DFT results

When Sr₂SnS₄ [Ama2, #40] is calculated with r²SCAN, the bulk modulus is 35 GPa.
When K₄CoMo₃O₁₂ [P1̄, #2] is calculated with r2SCAN+U, the density is 3.29 g/cm³ and the energy above competing phases is -1 meV/atom.
When Li₃FeSi₂O₇ [P2₁, #4] is calculated with r²SCAN, the magnetic moment is 0.00 μB per atom.
When InN is calculated with r2SCANh, the magnetic moment is 0.00 μB per atom.
We ran r²SCAN on BaSc2F8 [C2] and found that its formation energy is -4.24 eV per atom.
We ran r2SCAN+rVV10 on Y₂PbTe [R3̄m, #166] and found that its density is 7.05 g/cm³, its energy above competing phases is 16 meV/atom, its cohesive energy is 4.78 eV/atom and its states at Fermi level is 0.16 per eV per atom.
We ran r2SCAN+rVV10 on chalcopyrite CuGaTe₂ [I4̄2d, #122] and found that its density is 6.00 g/cm³, its energy above competing phases is -33 meV/atom and its cohesive energy is 3.36 eV/atom. In experiments on CuGaTe2 (I-42d), the density is 5.99 g/cm³ (chalcopyrite) and the cohesive energy is 3.239 eV per atom (heat of atomization).
When ScGaO₃ [P6₃cm, #185] is calculated with r²SCAN, the magnetic moment is 0.00 μB per atom.
When LiMgSbO₄(001) surface [P4₁22, #91] is calculated with r2SCAN+rVV10, the ionization energy is 6.83 eV.
When Mn₂Ga₃(210) surface [P4/m, #83] is calculated with r²SCAN, the work function is 4.53 eV.
When Ba₃P₁₄ [P2₁/c, #14] is calculated with r²SCAN, the density is 3.18 g/cm³, the energy above competing phases is -19 meV/atom and the cohesive energy is 3.78 eV/atom.
When La₂SnS₅ [Pbam, #55] is calculated with r2SCAN+rVV10, the density is 5.14 g/cm³, the energy above competing phases is -30 meV/atom and the cohesive energy is 5.24 eV/atom.
When GaAlSb₂ [R3m, #160] is calculated with derived from G0W0@HSE06, the widening of HSE06's gap by G0W0 is 0.25 eV.
When tetragonal Zn₂TiO₄ is calculated with r²SCAN, the formation energy is -2.36 eV per atom. In experiments on Zn2TiO4 (P4322), the formation enthalpy is -1649.8 kJ/mol (tetragonal, 298 K).
We ran r²SCAN on WMn [Pm3̄m, #221] and found that its density is 14.29 g/cm³, its energy above competing phases is 271 meV/atom, its cohesive energy is 5.33 eV/atom and its states at Fermi level is 0.88 per eV per atom.
We ran r²SCAN on ilmenite-type NiTiO₃(101̄7) surface and found that its surface energy is 1.14 J/m².